* ScHf6N8 (100) surface (Fm-3m, No. 225), slab: large: RPBE hydrogen adsorption energy calculated with the RPBE functional -0.45 eV, sulfur adsorption energy calculated with the RPBE functional -0.56 eV, ΔE_H* − ΔE_S* (RPBE) 0.12 eV
* NbNi2B2 (C2/m), (111) surface, slab: large: RPBE hydrogen adsorption energy calculated with the RPBE functional -0.408 eV, CO adsorption energy using the revised PBE functional of Hammer, Hansen and Nørskov -1.35 eV, energy of adsorption of H minus that of CO using the Hammer–Hansen–Nørskov revised PBE (RPBE) functional 0.94 eV
* Li2MgAg (F-43m): RPBE hydrogen adsorption energy calculated with the RPBE functional -0.391 eV, CO adsorption energy using the revised PBE functional of Hammer, Hansen and Nørskov -0.48 eV, energy of adsorption of H minus that of CO using the Hammer–Hansen–Nørskov revised PBE (RPBE) functional 0.09 eV
* GdIr3B2 (P6/mmm), (0001) surface, slab: large: RPBE (remark: relaxed again to a c axis 7% longer than its try's) hydrogen adsorption energy calculated with the RPBE functional -0.827 eV
* CuSn2Sb3 (R3m, No. 160): RPBE hydrogen adsorption energy calculated with the RPBE functional 0.37 eV, OH adsorption energy using the revised PBE functional of Hammer, Hansen and Nørskov 0.28 eV, energy of adsorption of H minus that of OH using the Hammer–Hansen–Nørskov revised PBE (RPBE) functional 0.08 eV
* YPt5As (001) surface (P4/mmm, No. 123): RPBE hydrogen adsorption energy calculated with the RPBE functional -0.29 eV, oxygen adsorption energy calculated with the RPBE functional 1.78 eV, ΔE_H* − ΔE_O* (RPBE) -2.07 eV
* CuZn2GaS4 (100) surface (I-4, No. 82): RPBE hydrogen adsorption energy calculated with the RPBE functional 0.01 eV
* α-Nb2C (Pnma, No. 62): RPBE hydrogen adsorption energy calculated with the RPBE functional -1.07 eV
* A15 Mo3Al (100) surface: RPBE hydrogen adsorption energy calculated with the RPBE functional -0.80 eV, OH adsorption energy using the revised PBE functional of Hammer, Hansen and Nørskov -1.19 eV, energy of adsorption of H minus that of OH using the Hammer–Hansen–Nørskov revised PBE (RPBE) functional 0.39 eV
* Hf3Cu4Si4 (121) surface (Immm, No. 71): RPBE hydrogen adsorption energy calculated with the RPBE functional -0.27 eV, CO adsorption energy using the revised PBE functional of Hammer, Hansen and Nørskov -1.10 eV, energy of adsorption of H minus that of CO using the Hammer–Hansen–Nørskov revised PBE (RPBE) functional 0.83 eV
* Zr3O (11-21) surface (P6322, No. 182): RPBE hydrogen adsorption energy calculated with the RPBE functional -1.06 eV
* LaSnO (102) surface (P4/nmm, No. 129): RPBE hydrogen adsorption energy calculated with the RPBE functional 0.01 eV
* chalcopyrite BeGeAs2 (110) surface: RPBE hydrogen adsorption energy calculated with the RPBE functional -0.05 eV
* Hf3Ge2 (001) surface (P4/mbm, No. 127), slab: large: RPBE hydrogen adsorption energy calculated with the RPBE functional -0.926 eV
* Ti5Te4 (110) surface (I4/m, No. 87): RPBE hydrogen adsorption energy calculated with the RPBE functional 0.27 eV, chlorine adsorption energy calculated with the RPBE functional -1.38 eV, ΔE_H* − ΔE_Cl* (RPBE) 1.65 eV
* Zr7Ir2Te2 (Imm2), (010) surface: RPBE hydrogen adsorption energy calculated with the RPBE functional -0.935 eV